Computed values

[HSE06] alpha-quartz GeO2, interstitial hydrogen atom paired with yttrium incorporated on the germanium sublattice, charge +1, spin 1/2, about C1 symmetry, nucleus: Ge with 4 O at 1.72 to 1.79 Å, 1.79 Å from the atom with the most spin (remark: a lower, rearranged state exists): quadrupole coupling eQVzz/h of ⁷³Ge = 16.9 MHz, field-gradient asymmetry η = 0.87, net spin on the atom (in its Voronoi cell) = -0.007 electrons, net s spin on the atom (in its PAW sphere) = -0.008 electrons, net p spin on the atom (in its PAW sphere) = -0.014 electrons, net d spin on the atom (in its PAW sphere) = 0.007 electrons